First-principles data

Within r2SCAN+U, RaSr3Ca4Co4(PO4)8 (P1, #1) is found to have a shear modulus of elasticity of 36 GPa and a modulus of elasticity of 95 GPa.
La2SbTe3 (P-4m2) was studied in r2SCAN+rVV10, where its shear modulus of elasticity equals 33 GPa and its modulus of elasticity equals 85 GPa.
Within r²SCAN, Bi2SbTe (R-3m, #166) is found to have a shear modulus of elasticity of 12 GPa and a modulus of elasticity of 33 GPa.
Within r²SCAN, HfTi2Al4 (I4/mmm, #139) is found to have a shear modulus of elasticity of 79 GPa and a modulus of elasticity of 195 GPa.